First-principles data

Within LAK ΔSCF on r2SCAN geometries, a Ta atom (bonded to 4 O at 1.72 to 1.94 Å; 3.0 Å into the amorphous Ta2O5 from the electrode's outer plane) in a stack of amorphous Ta$_{2}$O$_{5}$ capacitor with TiN(001) electrodes (remark: atoms' shifts narrowly missed their lab check; one small model of the interface; a final state screened by an electron from the metal, up to 1 eV under the poorly screened one; the oxide's binding energies are probably too high) is found to have a difference of the Ta 4f binding energy from that of gaseous TaF5 (the solid's counted from the Fermi level, and the gas's from the vacuum level) of -10.25 eV.